Ag3Cu, (110)-cut slab, about 8 Å thick ({100} on the underlying cubic axes) by HSE (remark: doubtful) → E_vac − EF 4.0 eV
TiV2Mn in Immm, (100) surface, 4.4 Å film by GGA-PBEsol (remark: doubtful) → E_vac − EF 3.8 eV
Fe7Co in P-6m2, hexagonal, (11-20) surface plane, 3.6 Å film by GGA-PBEsol (remark: doubtful: the cells may differ in a second way, such as a distortion that only some of them made, so their differences needn't come from the stated change) → E_vac − EF 4.0 eV
zirconium dodecaboride in Fm-3m, cubic, (001) surface plane, 3.7 Å film by r2SCAN+SOC → E_vac − EF 6.1 eV
CoPt4, (10-11)-cut slab, about 7 Å thick ({733} on the underlying cubic axes), with Ir for the outermost Pt by vdW-DF-cx → E_vac − EF 5.3 eV
Sr2Ag in C2/m, (010) surface, 8.6 Å film by HSE → E_vac − EF 2.6 eV
VW2Si6 in I4/mmm, (110) surface, 9.0 Å film by HSE → E_vac − EF 4.3 eV
RhTeS2 in R-3m, rhombohedral, (10-10) surface plane, 10.2 Å film by GGA-PBEsol → E_vac − EF 5.0 eV
Co4Ni3 in P63/m, hexagonal, (0001) surface plane, 5.9 Å film by HSE (remark: doubtful) → E_vac − EF 4.2 eV
Zr2AuAg in I4/mmm, tetragonal, (100) surface plane, 10.6 Å film by r2SCAN+SOC → E_vac − EF 3.8 eV
Sc5SeS5 in C2/m, monoclinic, (100) surface plane, 5.5 Å film by GGA-PBEsol → E_vac − EF 3.6 eV
Mn3Rh in Pm-3m, cubic, (111) surface plane, 4.1 Å film by HISS → E_vac − EF 5.0 eV
Hf2Zr2C3 in P-1, triclinic, (001) surface plane, 16.8 Å film by MS-B86bl → E_vac − EF 2.9 eV
Sc2MnRh3 in Cmmm, (010) surface, 19.7 Å film by HSE → E_vac − EF 3.9 eV
Mn3B2 in P4/mbm, (101) surface, 6.4 Å film by GGA-PBEsol → E_vac − EF 4.3 eV
VPt3Zn2, (110)-cut slab, about 8 Å thick ({110} on the underlying tetragonal axes), with Pd for the outermost Pt by HSE → E_vac − EF 4.4 eV
TaAu, (101)-cut slab, about 8 Å thick ({221} on the underlying cubic axes), with Pd for the outermost Au by WC → E_vac − EF 4.2 eV
TaSn2 in P6222, (0001) surface, 4.9 Å film by r2SCAN+SOC → E_vac − EF 4.2 eV
VSiTe in P4/nmm, tetragonal, two-dimensional crystal, 3 layers by r2SCAN+D3(BJ) → E_vac − EF 4.6 eV
Cu2SnP2 in P-3m1, trigonal, (11-20) surface plane, 5.7 Å film by HSE → E_vac − EF 4.6 eV
Ti2Pd, (101)-cut slab, about 12 Å thick, with Bi for the outermost Ti by WC → E_vac − EF 4.3 eV
nickel monoselenide in P63/m, hexagonal, (0001) surface plane, 5.6 Å film by r2SCAN+rVV10 → E_vac − EF 5.2 eV
Pd7Ag2, (10-11)-cut slab, about 11 Å thick ({311} on the underlying cubic axes), with Li for the outermost Ag by HSE → E_vac − EF 4.3 eV
Ba2SrAg in Pnma, orthorhombic, (100) surface plane, 12.7 Å film by HSE → E_vac − EF 2.4 eV